Computed values

Compound  Case  Functional  Remark  Result
a-InGaZnO (In:Ga:Zn = 4:2:3)  O atom (bonded to 1 In, 1 Ga and 2 Zn at 1.84 to 2.27 Å), pristine structure from quench run 5  HSE06 on r2SCAN geometries  such values missed their lab check; a learned potential made the glass  ¹⁷O quadrupole coupling C_Q (eQV_zz/h) -4.62 MHz
amorphous Al2O3 surface with OH at an areal density of 7.2 nm⁻²  O atom (bonded to H and C, and to Al of the surface) of intact adsorbed EtOH, θ = 0.90 nm⁻²  PBEsol ΔSCF on r2SCAN+rVV10 geometries  one small patch, and a learned potential made the glass; the surface is metastable, as it has a lower form  O 1s XPS binding energy referred to the vacuum level of the surface before adsorption and calibrated to a single measured peak 539.66 eV; O 1s BE shift from the substrate signal 3.62 eV
methyl-functionalized amorphous SiO2 (model of SiOCH) with 2.8 Si-CH3/nm² and 1.4 OH/nm²  reaction O-H* + AlHMe2 → O-AlHMe* + CH4 (AlHMe2 = hydridodimethylaluminium), in-plane cell area 1.45 nm²  r2SCAN+rVV10  one patch of a glass that a learned potential made; the slab may have a lower form  q_Bader of the reacting O atom at the transition state -1.57 e; q_Bader of the reacting H atom at the transition state 0.54 e; q_Bader of the reacting Al atom at the transition state 2.40 e; q_Bader of the reacting C atom at the transition state -0.70 e
fully strained (unrelaxed in-plane) epitaxial Al layer on Pd(100)  -  RPBE  the same calculation in r2SCAN+rVV10 missed its lab check on wetting; the program warned about an electronic state; the slab's magnetism may be an artefact  layer 1 addition energy per atom, relative to the equilibrium bulk metal (negative: wets) -1.08 eV; differential formation energy per atom of monolayer 2 (reference: unstrained bulk metal) -0.23 eV; differential formation energy per atom of monolayer 3 (reference: unstrained bulk metal) -0.01 eV; surface energy change Δγ at 1 ML, with the film metal referenced to its bulk -2.18 J m-2; binding energy per atom of the first monolayer relative to free atoms (positive = bound) 4.23 eV; energy cost per atom of placing the first monolayer in the second layer, with the substrate's top layer above it -1.31 eV
SiH3(NMe2) adsorbed on bare β-Ga2O3(010)  coverage 0.73 per nm², intact  RPBE-D3//r2SCAN+rVV10  not checked against measurements; the surface is metastable, as it has a lower form; at best metastable, as a reacted form is lower in r2SCAN+rVV10  adsorption energy, defined as E(adsorbate/surface) − E(surface) − E(free adsorbate) -1.94 eV
low-density amorphous InGaZnO4 (5.53 g/cm³)  O atom (bonded to 1 In, 1 Ga and 2 Zn; 2.87 Å from the defect) at interstitial H (charge +1; as a hydroxyl; nearest metals In at 2.5 Å, Zn at 2.6 Å, Zn at 2.8 Å, Ga at 2.9 Å and Zn at 3.2 Å)  r2SCAN  such values missed their lab check; a learned potential made the glass  ¹⁷O quadrupole coupling C_Q (eQV_zz/h) 1.87 MHz; electric-field-gradient (EFG) asymmetry η 0.66
elemental silicon-I  tin–zinc complex (Sn_Si–Zn_Si), S = 1/2 center, net charge -1, symmetry ~C3v  PBEsol on HSE06 geometries  -  total silicon spin population 0.65 electrons; total tin spin population 0.23 electrons; total zinc spin population 0.12 electrons
a 4-atom Cu cluster on β-Si3N4(0001) with 6.0 Si-H and 6.0 NH per nm²  lowest heaped or upright form  r2SCAN+rVV10  -  shortest Cu-Cu internuclear distance in the cluster 2.26 Å; nearest-neighbor distance to a surface H atom 1.58 Å; cluster net charge from Bader analysis -0.02 e; cluster-projected net spin moment, Hirshfeld scheme 0.0 μB; adhesion energy relative to the free cluster frozen in its supported geometry (positive = bound) 1.92 eV